Simulation summary

ZrCu$_3$ [P6$_3$/mmc, No. 194] was studied in r2SCAN, where its V/N equals 14.5 A^3/atom.

Within HSE06, a Pd$_{\mathrm{Ni}}$ (q = 0) center (site 1 of 3) in Hf$_2$PdNi$_3$Al$_2$ [P$\bar{4}$m2, No. 115] (32-atom cell) is found to have an electronic DOS in a window of about ±0.4 eV centered on the Fermi energy of 0.468 states/eV per atom.